Formula; Case; Method; Remark; Result
Ir(CH2CHCH2)(CH2CCH2) adsorbed on the Ir(211) surface; -; optB88-vdW//rev-vdW-DF2; the same calculation in rev-vdW-DF2 missed its lab check; formation energy (against Ir(s), CH4(g) and H2(g)) 3.49 eV
CH3C(CH2)CH2 adsorbed on the Ru(10-15) surface; -; r²SCAN+rVV10//rev-vdW-DF2; the same calculation in rev-vdW-DF2 missed its lab check; formation energy (against CH4(g) and H2(g)) 1.66 eV
SiCH3 on Mo(110) with 12.5 preadsorbed C atoms per nm²; periodic surface cell of 1.12 square nanometres; r²SCAN+rVV10//rev-vdW-DF2; "the same calculation in rev-vdW-DF2 missed its lab check on clean surfaces; the surface itself rearranges; the layer rearranges into a lower form than its reference; the layer has a lower arrangement that the search missed; may include a further rebuilding of the surface"; "formation energy (against CH4(g), SiH4(g) and H2(g)) -1.83 eV; change in adsorption energy from the clean surface (positive if weaker) -0.37 eV"
N on O's site in amorphous InGaZnO4 (cooled at 3 K/ps); mean over sites, Fermi level at the conduction band minimum, against ½N2 and ½O2; DD-PBE0; "a learned potential made the glass; not checked against measurements, and a related check on crystals missed; a single hole may be bound too weakly"; formation energy (charge 0) 4.71 eV
substitutional F at the O site in a-InGaZnO with In:Ga:Zn = 3:2:1; mean over sites, Fermi level at the conduction band minimum, against ½F2 and ½O2; HSE06; "a learned potential made the glass; not checked against measurements"; formation energy (charge +1) -0.97 eV
Rh(CH2CHCH)(CO)2 adsorbed on Rh(111); -; r²SCAN+rVV10//rev-vdW-DF2; "the same calculation in rev-vdW-DF2 missed its lab check; the slab's lower magnetic state isn't used"; formation energy (against Rh(s), CH4(g), H2O(g) and H2(g)) 5.15 eV
OH adsorbed on Si-terminated IrSi(011) (axes b < a < c); -; optB88-vdW//rev-vdW-DF2; the same calculation in rev-vdW-DF2 missed its lab check; formation energy (against H2O(g) and H2(g)) -1.30 eV
SiFN(CH3)2* on Si-terminated CoSi2(111); -; optB88-vdW//rev-vdW-DF2; the same calculation in rev-vdW-DF2 missed its lab check; formation energy (against CH4(g), NH3(g), SiH4(g), HF(g) and H2(g)) -0.87 eV
Co(CO) adsorbed on the Co(0001) surface; -; RPBE//rev-vdW-DF2; the same calculation in rev-vdW-DF2 missed its lab check; formation energy (against Co(s), CH4(g), H2O(g) and H2(g)) 2.61 eV
Ni(CH3CH(CH2)NC(CH3)NCH(CH3)CH3) adsorbed on Al/Ni-terminated NiAl(110); -; rev-vdW-DF2; this method missed its lab check; formation energy (against Ni(s), CH4(g), NH3(g) and H2(g)) 6.88 eV
C* on Hf/N-terminated HfN(100); -; rev-vdW-DF2; "this method missed its lab check; the program warned about an electronic state"; formation energy (against CH4(g) and H2(g)) 2.64 eV
MoCp adsorbed on Si-terminated tetragonal MoSi2(112); -; optB88-vdW//rev-vdW-DF2; the same calculation in rev-vdW-DF2 missed its lab check; formation energy (against Mo(s), CH4(g) and H2(g)) 3.42 eV
hydrogen interstitial defect in amorphous In-Ga-Zn oxide of metal composition In:Ga:Zn = 2:1:2; 3-site average, 2 In and 1 Ga neighboring the hydroxyl O, EF = EC, ½H2 reference; HSE06; "a learned potential made the glass; not checked against measurements"; formation energy (charge +1) -1.11 eV
CH3CC* on Si/Ti-terminated Ti5Si3(0001); -; RPBE//rev-vdW-DF2; "the same calculation in rev-vdW-DF2 missed its lab check; its magnetic state may differ from rev-vdW-DF2's; the program warned about an electronic state"; formation energy (against CH4(g) and H2(g)) 2.43 eV
Cp adsorbed on Si/Ti-terminated C54-TiSi2(131) (axes a < b < c); -; r²SCAN+rVV10//rev-vdW-DF2; the same calculation in rev-vdW-DF2 missed its lab check; formation energy (against CH4(g) and H2(g)) 4.55 eV
AlCl4* on Al/Ir-terminated IrAl(110); -; rev-vdW-DF2; this method missed its lab check; formation energy (against Al(s), HCl(g) and H2(g)) -5.55 eV
one extra H2O molecule (intact or dissociated into two OH groups) in amorphous In-Ga-Zn-O (In:Ga:Zn = 1:1:4); mean over sites beside voids, Fermi level at the conduction band minimum, against water vapour; DD-PBE0; "a learned potential made the glass; not checked against measurements, and a related check on crystals missed; without dispersion"; "formation energy (charge 0, as two hydroxyls) -1.09 eV; formation energy (charge 0, as a whole molecule) -0.39 eV"